DFT results

1. monoclinic MnBiS2 (C2/m, #12): optB86b-vdW theoretical Eg 0.0 eV
2. Nb4W3, (0001) thin film, roughly 13 Å in thickness, a {111} face of the cubic parent, outermost tungsten substituted with molybdenum: HSE06 theoretical Eg 0.0 eV
3. RuRhCoAl3 (P3m1): HSE06 theoretical Eg 0.0 eV
4. tetragonal KVH2Cl2 (P4/mmm, #123): HSE06 (remark: doubtful: the run may have ended in a false, metastable or unconverged electronic or spin state) theoretical Eg 0.0 eV
5. orthorhombic BaEu2NiO5 (100) surface (Immm, #71), d_slab = 3.8 Å: HSE06 (remark: doubtful) theoretical Eg 1.3 eV
6. rhombohedral Sc2SbS (11-20) surface (R3m, #160), d_slab = 9.3 Å: HSEsol theoretical Eg 0.0 eV
7. cubic Y2RuNi (110) surface (Fm-3m, #225), d_slab = 4.7 Å: HSEsol theoretical Eg 0.0 eV
8. cubic Ca6SnSiNF (F-43m, #216): BEEF-vdW theoretical Eg 0.2 eV